RPBE//r2SCAN+rVV10 run on Ge(100)(2×1) with two H atoms per dimer (one on each Ge), etch step (*Ge)Ge(OH)3 + H2O(g) → *GeH + Ge(OH)4(g) (H2O breaking the last Ge-Ge back bond; once the site has reacted with 2 H2O), 1.28 nm² cell (remark: not checked against measurements; may include the relief of strain in an etched pit) finished: reaction energy (from the separated reactants to the separated products) = -0.37 eV, reaction energy (from the separated reactants to the adsorbed products, before desorption) = -0.09 eV, desorption energy of the gaseous product = -0.29 eV
rev-vdW-DF2 run on TiCl₄* + SiCl₃* → TiCl₃* + SiCl₄* on Si/Ti-terminated C54-phase TiSi₂(131), indexed in the a < b < c setting (remark: this method puts whole depositions too far uphill) finished: reaction energy (each species adsorbed separately) = 1.53 eV